Simulation summary

ωB97M-V//ωB97X-D3(BJ) run on the gas-phase dissociation Si(NEt2)2⁺ → Si(NEt2) + NEt2⁺ (rearranged) (remark: not checked against measurements) finished: dissociation energy (T = 0 K) = 1.43 eV
ωB97M-V//ωB97X-D3(BJ) run on gas-phase dissociation SnCl2(NCMe)⁺ → SnCl2 + MeCN⁺, NCMe: acetonitrile (remark: not checked against measurements) finished: dissociation energy (T = 0 K) = 3.99 eV
ωB97M-V//ωB97X-D3(BJ) run on gas-phase dissociation Si(NH2)(OMe)2⁻ → Si(NH2)(OMe)⁻ + OCH3 (remark: not checked against measurements) finished: dissociation energy (T = 0 K) = 4.51 eV
ωB97M-V//ωB97X-D3(BJ) run on gas-phase dissociation CF3CF=CH2⁻ → CH2CFCF2 + F⁻, parent molecule: 2,3,3,3-tetrafluoropropene (remark: not checked against measurements; the ion is at best metastable) finished: dissociation energy (T = 0 K) = 1.27 eV
ωB97M-V//ωB97X-D3(BJ) run on gas-phase dissociation Rh(allyl)⁺ → Rh + allyl⁺ (remark: not checked against measurements; a ground state's spin is unsure; an atom's spin-orbit lowering may be too small) finished: dissociation energy (T = 0 K) = 4.23 eV
ωB97M-V//ωB97X-D3(BJ) run on reaction YO(OH)⁺(g) → Y(OH)⁺(g) + O(g) (remark: not checked against measurements) finished: dissociation energy (T = 0 K) = 4.21 eV
ωB97M-V//ωB97X-D3(BJ) run on C2H4⁺ → H⁺ + C2H3 in the gas phase, parent molecule: ethylene (remark: not checked against measurements) finished: dissociation energy (T = 0 K) = 7.92 eV
ωB97M-V//ωB97X-D3(BJ) run on gas-phase dissociation SiH(OEt)2⁻ → Si(OEt)2 + H⁻ (remark: not checked against measurements) finished: dissociation energy (T = 0 K) = 2.21 eV
ωB97M-V//ωB97X-D3(BJ) run on gas-phase dissociation Ru(Me-amd)2(CO)2⁻ → Ru(Me-amd)(CO)2⁻ + Me-amd, Me-amd: N,N'-dimethylacetamidinato (remark: not checked against measurements) finished: dissociation energy (T = 0 K) = 1.78 eV
ωB97M-V//ωB97X-D3(BJ) run on gas-phase dissociation PhOMe⁻ (in loosely held pieces) → OPh + CH3⁻, parent molecule: anisole (remark: not checked against measurements; the ion is at best metastable) finished: dissociation energy (T = 0 K) = 2.25 eV
ωB97M-V//ωB97X-D3(BJ) run on gas-phase dissociation InCl2(StBu)⁺ → InCl2 + StBu⁺ (rearranged) (remark: not checked against measurements) finished: dissociation energy (T = 0 K) = 0.31 eV
ωB97M-V//ωB97X-D3(BJ) run on gas-phase dissociation MoCl(NCMe)⁺ → MoCl⁺ + MeCN, NCMe: acetonitrile (remark: not checked against measurements) finished: dissociation energy (T = 0 K) = 2.64 eV
ωB97M-V//ωB97X-D3(BJ) run on SbOBr⁺ → Br⁺ + SbO in the gas phase (remark: not checked against measurements) finished: dissociation energy (T = 0 K) = 4.75 eV
ωB97M-V//ωB97X-D3(BJ) run on the gas-phase dissociation TaF2Cl3⁺ → TaF2Cl2⁺ + Cl (remark: not checked against measurements) finished: dissociation energy (T = 0 K) = 0.67 eV
ωB97M-V//ωB97X-D3(BJ) run on the gas-phase dissociation SiH2Et⁺ → SiHEt + H⁺ (remark: not checked against measurements) finished: dissociation energy (T = 0 K) = 9.28 eV
ωB97M-V//ωB97X-D3(BJ) run on the gas-phase dissociation TeBr(NH2)⁺ → TeBr + NH2⁺ (remark: not checked against measurements) finished: dissociation energy (T = 0 K) = 5.12 eV
ωB97M-V//ωB97X-D3(BJ) run on gas-phase dissociation CF3CH=CHF⁺ → CF3CHCH⁺ + F, parent molecule: (E)-1,3,3,3-tetrafluoropropene (remark: not checked against measurements) finished: dissociation energy (T = 0 K) = 3.84 eV
ωB97M-V//ωB97X-D3(BJ) run on the gas-phase dissociation Ga(GeH3)Cl2⁻ → GaCl2⁻ + GeH3 (remark: not checked against measurements) finished: dissociation energy (T = 0 K) = 1.21 eV
ωB97M-V//ωB97X-D3(BJ) run on gas-phase dissociation InMe(OtBu)⁻ → In(OtBu)⁻ + CH3 (remark: not checked against measurements) finished: dissociation energy (T = 0 K) = 2.31 eV
ωB97M-V//ωB97X-D3(BJ) run on BI⁻ + I dissociation channel of isolated BI2⁻ (remark: not checked against measurements) finished: dissociation energy (T = 0 K) = 3.40 eV
ωB97M-V//ωB97X-D3(BJ) run on gas-phase dissociation CH2OMe⁻ (rearranged) → OCH3⁻ + CH2, parent molecule: methoxymethyl radical (remark: not checked against measurements) finished: dissociation energy (T = 0 K) = 4.46 eV
ωB97M-V//ωB97X-D3(BJ) run on gas-phase dissociation MoH2Cl4⁻ (rearranged) → MoHCl4⁻ + H (remark: not checked against measurements; unsure, as CCSD(T) disagrees) finished: dissociation energy (T = 0 K) = 2.09 eV
ωB97M-V//ωB97X-D3(BJ) run on the gas-phase dissociation SbOF2⁻ → SbOF⁻ + F (remark: not checked against measurements) finished: dissociation energy (T = 0 K) = 5.21 eV
ωB97M-V//ωB97X-D3(BJ) run on gas-phase dissociation SnCl4(OMe2)⁺ (in loosely held pieces) → SnCl4⁺ + Me2O (remark: not checked against measurements) finished: dissociation energy (T = 0 K) = 1.86 eV